Relaxed structures from a DFT study of interstitial Ag at the Zn core of the 30° Shockley partial in ZnS (F-43m)

They can include metastable forms and reference structures, such as a clean host or a free molecule. Learned potentials proposed many of the starting structures, and made any amorphous part.

The defect in the dipole's cell (AgS288Zn288, net moment 1 μB), relaxed in r2SCAN:
577
Lattice="20.4859 -18.6917 0.9476 19.2474 18.6917 -1.1336 0 0 15.2456" pbc="T T T"
Zn 12.674 9.658 -0.453
Zn 25.903 9.768 -0.525
S 25.896 12.076 -0.484
S 21.556 5.832 -0.367
Zn 17.109 6.574 -0.364
Zn 23.735 6.638 -0.429
S 17.102 8.917 -0.395
S 23.714 8.957 -0.442
Zn 19.303 9.706 -0.392
S 12.701 12.015 -0.444
S 19.317 12.041 -0.369
Zn 14.917 12.788 -0.377
Zn 21.521 12.844 -0.399
Zn 21.613 3.506 -0.285
S 21.553 15.174 -0.332
Zn 17.19 15.931 -0.288
S 23.993 -0.408 -0.087
Zn 19.602 0.385 -0.094
Zn 26.124 0.421 -0.097
Zn 12.991 0.324 -0.023
Zn 17.555 -2.729 0.092
Zn 24.186 -2.741 0.117
S 15.389 -3.519 0.169
S 28.766 -3.443 0.214
Zn 28.739 -5.829 0.313
S 13.265 -6.652 0.361
Zn 11.035 -2.732 0.392
Zn 8.856 -5.836 0.558
S 35.453 -3.555 0.649
S 8.839 -3.541 0.644
Zn 31.016 -2.78 0.575
Zn 4.519 -2.707 0.748
S 37.785 -0.419 0.771
Zn 35.62 0.376 0.826
Zn 29.261 0.634 0.837
S 4.584 -0.374 0.855
S 31.279 -0.446 0.924
Zn 2.425 0.409 0.921
Zn 9.139 0.304 0.967
S 35.749 2.706 0.997
Zn 4.836 3.513 1.099
Zn 31.452 3.602 1.139
S 9.326 2.672 1.224
S 31.45 5.899 1.193
S 29.259 2.873 1.348
Zn 7.123 6.586 1.257
S 11.563 5.755 1.417
Zn 27.018 6.703 1.362
S 27.01 9.003 1.374
Zn 24.813 12.872 1.432
Zn 11.574 3.365 1.465
Zn 24.895 3.543 1.53
S 18.242 5.819 1.548
S 24.853 5.859 1.474
Zn 13.768 6.533 1.497
Zn 20.431 6.607 1.535
S 13.781 8.893 1.46
S 20.414 8.937 1.512
Zn 15.987 9.673 1.509
Zn 22.608 9.74 1.468
S 16.013 12.02 1.528
S 22.611 12.063 1.499
Zn 18.223 12.811 1.541
S 16.119 2.704 1.605
S 22.74 2.72 1.627
Zn 18.3 3.484 1.629
S 18.268 15.15 1.61
Zn 20.481 15.959 1.585
S 20.725 -0.401 1.826
S 27.38 -0.358 1.768
Zn 16.31 0.371 1.817
Zn 22.882 0.397 1.805
S 14.166 -0.414 1.887
S 23.084 -15.945 2.033
S 18.686 -3.509 2.005
S 25.367 -3.484 2.03
Zn 20.864 -2.731 1.984
Zn 18.709 -15.176 2.07
S 18.765 -12.845 2.136
S 25.375 -12.83 2.122
Zn 20.973 -12.055 2.107
S 20.989 -9.718 2.124
Zn 23.195 -8.945 2.129
S 23.19 -6.6 2.091
Zn 18.742 -5.836 2.092
Zn 25.394 -5.838 2.127
Zn 14.258 -2.731 2.071
Zn 27.568 -2.703 2.064
Zn 14.411 -12.041 2.222
S 27.624 -9.74 2.196
Zn 16.585 -8.938 2.172
S 16.556 -6.619 2.151
S 29.854 -6.617 2.231
S 14.394 -9.733 2.256
Zn 29.839 -8.992 2.285
Zn 12.159 -5.868 2.274
S 12.124 -3.583 2.262
Zn 9.971 -8.929 2.399
S 9.954 -6.629 2.448
Zn 32.083 -5.905 2.403
S 32.128 -3.549 2.479
S 5.58 -3.504 2.64
Zn 34.363 -2.776 2.557
Zn 7.796 -2.694 2.57
S 34.517 -0.431 2.73
Zn 38.888 0.391 2.685
S 1.323 -0.394 2.82
S 7.835 -0.388 2.752
Zn 5.707 0.406 2.765
Zn 32.384 0.426 2.814
Zn 34.701 3.522 2.914
S 5.931 2.746 3.006
S 32.491 2.737 3.023
Zn 8.203 3.431 3.115
Zn 30.347 6.681 3.109
Zn 28.13 3.635 3.24
S 8.221 5.805 3.17
S 28.14 5.927 3.25
Zn 10.448 6.535 3.305
S 10.458 8.911 3.255
Zn 25.9 9.775 3.288
S 25.896 12.081 3.328
S 12.765 2.664 3.412
S 26.011 2.752 3.448
S 14.912 5.797 3.414
S 21.553 5.835 3.444
Zn 17.109 6.574 3.448
Zn 23.73 6.644 3.377
S 17.103 8.916 3.418
S 23.713 8.961 3.369
Zn 12.673 9.663 3.358
Zn 19.304 9.706 3.42
S 12.699 12.021 3.365
S 19.318 12.041 3.443
Zn 14.917 12.789 3.434
Zn 21.522 12.844 3.413
S 19.44 2.715 3.547
Zn 14.952 3.447 3.49
Zn 21.611 3.509 3.519
S 21.555 15.173 3.481
Zn 17.188 15.931 3.523
Zn 26.176 0.443 3.611
S 10.931 -0.541 3.697
S 17.442 -0.403 3.738
S 24.039 -0.396 3.714
Zn 19.6 0.387 3.715
Zn 12.99 0.325 3.789
Zn 22 -15.169 3.943
S 22.012 -3.499 3.899
Zn 17.556 -2.728 3.902
Zn 24.202 -2.733 3.91
S 19.782 -15.965 3.969
S 22.064 -12.829 4.009
Zn 17.685 -12.053 4.048
Zn 24.282 -12.059 4.027
S 24.305 -9.71 4.038
Zn 19.884 -8.942 4.03
S 19.866 -6.61 3.999
S 26.529 -6.593 4.044
Zn 22.06 -5.838 3.988
S 15.39 -3.519 3.98
S 28.756 -3.441 4.014
S 15.483 -12.851 4.116
S 17.686 -9.727 4.072
Zn 26.521 -8.958 4.091
Zn 15.439 -5.834 4.059
Zn 28.74 -5.827 4.113
Zn 13.288 -8.954 4.17
S 13.265 -6.653 4.172
Zn 11.035 -2.731 4.204
S 11.079 -9.71 4.291
Zn 8.857 -5.834 4.37
Zn 30.997 -2.784 4.365
S 35.45 -3.556 4.457
S 8.839 -3.539 4.455
Zn 4.52 -2.707 4.56
S 37.789 -0.419 4.587
Zn 35.628 0.38 4.639
S 4.585 -0.374 4.667
S 31.199 -0.414 4.671
Zn 2.426 0.41 4.734
Zn 9.138 0.305 4.778
S 35.752 2.709 4.811
Zn 4.836 3.513 4.911
Zn 31.474 3.605 4.937
S 9.326 2.673 5.035
S 31.447 5.898 5.003
Zn 29.267 0.638 5.073
S 29.256 2.877 5.148
Zn 7.123 6.586 5.067
S 11.563 5.756 5.227
Zn 27.02 6.701 5.158
S 27.011 9 5.181
Zn 24.813 12.873 5.246
Zn 11.574 3.366 5.276
Zn 24.877 3.561 5.329
S 24.85 5.871 5.281
Zn 13.768 6.535 5.308
Zn 20.431 6.608 5.347
S 13.781 8.895 5.27
S 20.414 8.938 5.324
Zn 15.988 9.673 5.321
Zn 22.607 9.74 5.281
S 16.013 12.021 5.339
S 22.612 12.063 5.311
S 16.119 2.704 5.417
S 22.734 2.721 5.434
Zn 18.299 3.485 5.439
S 18.242 5.82 5.36
Zn 18.223 12.811 5.353
S 18.267 15.15 5.422
Zn 20.481 15.958 5.397
S 20.733 -0.4 5.631
S 27.334 -0.388 5.577
Zn 16.308 0.371 5.627
Zn 22.89 0.398 5.592
S 14.165 -0.414 5.698
S 23.085 -15.945 5.845
S 18.688 -3.508 5.815
S 25.36 -3.489 5.841
Zn 20.867 -2.731 5.789
Zn 18.712 -15.175 5.883
S 18.766 -12.844 5.948
S 25.376 -12.83 5.933
Zn 20.973 -12.055 5.918
S 20.989 -9.717 5.936
Zn 23.194 -8.947 5.94
S 23.188 -6.601 5.902
Zn 18.743 -5.835 5.901
Zn 25.391 -5.848 5.935
Zn 27.566 -2.755 5.874
Zn 14.258 -2.731 5.882
Zn 14.412 -12.041 6.03
S 27.624 -9.739 6.005
Zn 16.585 -8.938 5.982
S 16.557 -6.619 5.962
S 29.854 -6.618 6.035
S 14.393 -9.734 6.066
Zn 29.84 -8.994 6.092
Zn 12.159 -5.868 6.085
S 12.124 -3.583 6.073
Zn 9.971 -8.929 6.209
Zn 32.081 -5.896 6.208
S 9.954 -6.63 6.259
S 32.118 -3.532 6.277
Zn 34.361 -2.778 6.361
Zn 7.796 -2.693 6.382
S 5.581 -3.504 6.453
S 34.495 -0.431 6.53
Zn 38.889 0.391 6.5
S 1.324 -0.394 6.633
S 7.836 -0.388 6.564
Zn 5.707 0.406 6.577
Zn 32.368 0.422 6.578
Zn 34.698 3.521 6.724
S 5.931 2.746 6.817
S 32.482 2.732 6.83
Zn 8.203 3.431 6.926
Zn 30.352 6.684 6.923
Zn 28.12 3.665 7.048
S 8.221 5.805 6.981
S 28.139 5.944 7.056
Zn 10.448 6.535 7.116
S 10.458 8.911 7.064
Zn 25.903 9.769 7.099
S 25.897 12.076 7.14
S 12.765 2.665 7.224
S 14.912 5.797 7.225
Zn 23.731 6.644 7.193
S 17.103 8.916 7.229
S 23.713 8.96 7.182
Zn 12.672 9.665 7.167
Zn 19.303 9.706 7.232
S 12.696 12.027 7.17
Zn 14.917 12.79 7.243
Zn 21.522 12.843 7.225
Zn 26.101 0.498 7.344
S 26 2.784 7.252
Zn 14.952 3.447 7.302
Zn 21.606 3.51 7.33
S 21.554 5.835 7.255
Zn 17.109 6.574 7.26
S 19.318 12.041 7.255
S 21.555 15.173 7.293
Zn 17.186 15.932 7.332
S 19.438 2.713 7.357
S 10.931 -0.542 7.509
S 17.442 -0.404 7.546
S 24.019 -0.402 7.526
Zn 19.6 0.386 7.519
Zn 12.991 0.324 7.601
S 22.004 -3.503 7.71
Zn 17.556 -2.729 7.712
Zn 24.191 -2.744 7.716
S 19.782 -15.966 7.783
Zn 22 -15.17 7.755
S 22.063 -12.831 7.821
Zn 24.281 -12.062 7.838
S 24.303 -9.713 7.849
Zn 19.88 -8.945 7.841
S 19.862 -6.612 7.81
Zn 22.055 -5.843 7.799
S 15.39 -3.519 7.791
S 28.76 -3.459 7.825
S 15.478 -12.852 7.928
Zn 17.681 -12.055 7.859
S 17.682 -9.729 7.883
Zn 26.52 -8.966 7.902
S 26.526 -6.599 7.856
Zn 28.741 -5.854 7.921
Zn 15.439 -5.834 7.87
Zn 13.288 -8.954 7.981
S 13.265 -6.653 7.983
Zn 11.035 -2.732 8.015
S 11.08 -9.708 8.102
Zn 8.857 -5.836 8.182
Zn 31 -2.774 8.171
S 35.447 -3.554 8.264
S 8.84 -3.541 8.267
Zn 4.519 -2.706 8.372
S 37.775 -0.417 8.394
Zn 35.61 0.381 8.445
S 4.586 -0.374 8.479
S 31.174 -0.398 8.459
Zn 2.428 0.409 8.546
Zn 9.139 0.304 8.589
S 35.743 2.708 8.623
Zn 4.837 3.512 8.722
Zn 29.228 0.674 8.846
S 9.327 2.673 8.847
Zn 31.469 3.6 8.751
S 31.443 5.893 8.815
S 29.237 2.897 8.948
Zn 7.123 6.583 8.879
S 11.562 5.756 9.039
Zn 27.023 6.692 8.983
S 27.011 8.993 8.994
Zn 11.574 3.366 9.088
S 24.85 5.865 9.096
Zn 13.767 6.535 9.119
S 13.78 8.896 9.079
S 20.414 8.936 9.136
Zn 15.987 9.674 9.131
Zn 22.608 9.738 9.095
S 16.012 12.022 9.149
S 22.612 12.062 9.123
Zn 24.813 12.872 9.056
S 16.12 2.703 9.228
S 22.728 2.72 9.245
Zn 24.871 3.555 9.167
S 18.243 5.818 9.172
Zn 20.431 6.606 9.161
Zn 18.222 12.812 9.164
S 18.265 15.15 9.231
Zn 20.48 15.958 9.207
Zn 18.3 3.483 9.252
S 20.718 -0.404 9.438
S 27.27 -0.406 9.366
Zn 16.31 0.37 9.438
Zn 22.87 0.4 9.411
S 14.166 -0.415 9.509
S 18.683 -3.511 9.626
Zn 20.861 -2.734 9.604
S 23.085 -15.946 9.657
Zn 18.706 -15.177 9.694
S 25.375 -12.831 9.745
Zn 20.969 -12.06 9.73
S 20.983 -9.723 9.747
S 23.177 -6.612 9.714
Zn 25.379 -5.873 9.749
Zn 18.739 -5.838 9.714
S 25.323 -3.512 9.66
Zn 27.52 -2.855 9.659
Zn 14.258 -2.732 9.693
S 18.761 -12.847 9.759
Zn 14.408 -12.043 9.844
S 27.623 -9.742 9.817
Zn 23.188 -8.957 9.751
Zn 16.582 -8.941 9.794
S 16.554 -6.622 9.773
S 29.856 -6.623 9.849
S 14.39 -9.736 9.878
Zn 29.841 -9.003 9.905
Zn 12.158 -5.87 9.897
S 12.124 -3.584 9.884
Zn 9.97 -8.932 10.023
Zn 32.084 -5.901 10.018
S 9.954 -6.633 10.071
S 32.118 -3.532 10.081
Zn 34.366 -2.775 10.171
Zn 7.796 -2.694 10.193
S 5.58 -3.505 10.264
S 34.481 -0.428 10.336
Zn 38.885 0.39 10.306
S 1.321 -0.394 10.443
S 7.836 -0.388 10.376
Zn 5.708 0.405 10.389
Zn 32.351 0.425 10.42
Zn 34.684 3.518 10.537
S 5.931 2.745 10.629
S 32.467 2.733 10.649
Zn 8.203 3.43 10.738
Zn 30.344 6.672 10.742
S 8.221 5.804 10.793
Zn 28.119 3.62 10.902
S 28.137 5.915 10.873
Zn 10.448 6.534 10.928
S 10.457 8.91 10.879
Zn 25.902 9.77 10.909
S 12.765 2.664 11.035
S 14.912 5.797 11.035
Zn 23.733 6.638 11.011
S 17.102 8.916 11.04
S 23.714 8.957 10.994
Zn 12.672 9.662 10.978
Zn 19.303 9.706 11.043
S 12.697 12.024 10.98
S 25.896 12.077 10.95
Zn 21.521 12.843 11.036
Ag 29.041 -0.781 11.131
S 25.993 2.751 11.068
Zn 14.953 3.447 11.113
S 21.555 5.832 11.068
Zn 17.109 6.574 11.071
S 19.317 12.041 11.065
Zn 14.917 12.79 11.054
S 21.554 15.173 11.103
Zn 17.187 15.933 11.142
S 19.441 2.711 11.171
Zn 21.611 3.506 11.151
S 10.932 -0.542 11.32
S 23.977 -0.415 11.331
Zn 19.6 0.384 11.336
Zn 26.081 0.461 11.286
S 17.441 -0.405 11.359
Zn 12.992 0.324 11.412
S 21.993 -3.512 11.524
Zn 17.554 -2.731 11.525
S 19.78 -15.967 11.592
Zn 21.998 -15.172 11.566
S 22.061 -12.833 11.632
Zn 24.279 -12.066 11.65
S 19.856 -6.617 11.622
Zn 22.049 -5.85 11.615
S 15.388 -3.521 11.603
Zn 24.178 -2.747 11.556
S 15.474 -12.854 11.74
Zn 17.677 -12.058 11.671
S 17.679 -9.732 11.695
S 24.3 -9.717 11.661
Zn 26.517 -8.974 11.716
Zn 19.877 -8.949 11.654
S 26.519 -6.606 11.671
Zn 28.741 -5.908 11.747
Zn 15.437 -5.837 11.682
S 28.752 -3.476 11.668
Zn 13.285 -8.958 11.794
S 13.263 -6.657 11.795
Zn 11.035 -2.732 11.827
S 11.077 -9.717 11.914
Zn 8.856 -5.836 11.993
Zn 31.077 -2.819 12.025
S 35.447 -3.554 12.074
S 8.84 -3.541 12.078
Zn 4.519 -2.707 12.182
S 37.776 -0.417 12.202
Zn 35.613 0.383 12.246
S 4.584 -0.375 12.289
S 31.191 -0.405 12.326
Zn 9.139 0.304 12.401
Zn 2.425 0.409 12.356
S 35.742 2.709 12.43
Zn 4.836 3.512 12.534
Zn 31.437 3.59 12.578
S 31.444 5.889 12.631
S 9.327 2.672 12.659
Zn 7.122 6.582 12.691
S 29.235 2.876 12.788
Zn 27.02 6.695 12.786
S 27.01 8.996 12.802
Zn 11.574 3.365 12.899
S 11.562 5.755 12.851
S 24.854 5.853 12.909
Zn 13.767 6.534 12.93
S 13.779 8.895 12.891
S 20.414 8.936 12.947
Zn 15.986 9.674 12.943
Zn 22.608 9.738 12.905
S 22.611 12.062 12.934
Zn 24.813 12.871 12.867
S 16.12 2.703 13.04
Zn 24.893 3.538 12.996
S 18.243 5.818 12.983
Zn 20.432 6.606 12.973
S 16.011 12.022 12.961
Zn 18.221 12.812 12.975
S 18.265 15.151 13.042
Zn 20.479 15.959 13.018
S 22.737 2.717 13.062
Zn 18.301 3.482 13.064
S 27.214 -0.413 13.203
Zn 22.876 0.395 13.237
S 14.167 -0.415 13.321
S 20.719 -0.405 13.257
Zn 16.311 0.369 13.251
S 18.681 -3.512 13.439
Zn 20.859 -2.735 13.42
S 23.084 -15.946 13.468
Zn 18.705 -15.177 13.503
Zn 20.969 -12.06 13.541
S 23.178 -6.613 13.526
Zn 18.738 -5.839 13.527
S 25.332 -3.514 13.473
Zn 27.528 -2.771 13.549
Zn 14.259 -2.732 13.505
Zn 29.259 0.697 13.497
S 18.761 -12.847 13.57
S 25.375 -12.832 13.557
S 20.983 -9.723 13.558
S 27.623 -9.743 13.631
Zn 23.188 -8.956 13.565
Zn 16.582 -8.941 13.606
S 16.553 -6.622 13.585
Zn 25.379 -5.865 13.57
Zn 14.405 -12.045 13.657
S 14.39 -9.737 13.69
Zn 29.84 -9.004 13.723
S 29.856 -6.626 13.675
Zn 12.158 -5.87 13.708
S 12.124 -3.584 13.696
Zn 9.97 -8.932 13.833
Zn 32.089 -5.92 13.838
S 9.954 -6.632 13.881
S 32.141 -3.56 13.929
Zn 34.376 -2.78 13.991
Zn 7.796 -2.694 14.004
S 5.58 -3.506 14.075
S 34.51 -0.434 14.144
Zn 38.884 0.391 14.116
S 7.835 -0.388 14.187
Zn 5.707 0.405 14.2
S 1.32 -0.394 14.253
Zn 32.394 0.422 14.322
Zn 34.693 3.52 14.35
S 5.931 2.745 14.441
S 32.48 2.734 14.463
Zn 8.203 3.43 14.55
Zn 30.348 6.683 14.549
S 8.221 5.804 14.605
Zn 28.147 3.678 14.713
S 28.133 5.959 14.689
Zn 10.448 6.533 14.741
S 10.458 8.908 14.693
S 12.765 2.664 14.846
S 14.911 5.797 14.847
S 26.027 2.739 14.888
Zn 14.953 3.447 14.924
S 19.441 2.713 14.982
S 10.932 -0.542 15.131
S 17.442 -0.404 15.172
S 21.998 -3.508 15.336
S 19.78 -15.966 15.401
Zn 21.998 -15.17 15.377
S 22.063 -12.831 15.443
S 19.86 -6.615 15.434
Zn 22.053 -5.845 15.426
Zn 17.681 -12.056 15.483
Zn 24.281 -12.061 15.462
S 17.682 -9.73 15.507
S 24.304 -9.712 15.473
Zn 26.521 -8.962 15.528
Zn 19.88 -8.947 15.466
S 26.529 -6.597 15.481
Zn 15.439 -5.834 15.494
S 15.479 -12.853 15.551
Zn 13.288 -8.954 15.606
S 11.081 -9.707 15.725
